DFT results

At the r2SCAN on r2SCAN+rVV10 geometries level, one Ar atom in a-TiSi2O6 (remark: not checked against measurements; a learned potential made the glass; in some cells counted from a lower form of the glass) shows a median of ETS − E_min for diffusion over 5 cells (TS: highest point of the easiest path through the glass, min: lowest-energy site) of 1.51 eV.